Computed values

RPBE gives Pt diffusion along the Σ11 (113)[1-10] symmetric tilt grain boundary in fcc Ir (remark: the same calculation in r2SCAN missed its lab check) a migration energy of the Pt–vacancy pair on Ir sites along [1-10] of 1.28 eV and a migration energy of the Pt–vacancy pair on Ir sites along [33-2] of 2.26 eV.